Simulation summary

Q: What does HSE06@PBE give for the (110) surface of stishovite (SiO2) (P42/mnm) (11.9 Å film)?
A: The E_vac − E_CBM is 3.52 eV.
Experimentally, SiO2 (amorphous) has an electron affinity of 0.9 eV (298 K).

Task: estimate the HSE06 result for an As dopant on a S site (site 3 of 3) in a sheet of Hf4ZrS10 (dopant: As, 10%).
Answer: calculated occupied-unoccupied gap 0.000 eV

Q: What does rSCAN give for NiIr3 (Pm-3m)?
A: The magnetic moment per atom is 0.56 μ_B/atom.

Task: estimate the MACE-MPA-0 (machine-learned potential) result for the (010) surface plane of Y2GaSn2As (Amm2) (film thickness 6.6 Å).
Answer: surface energy σ 0.81 J m⁻²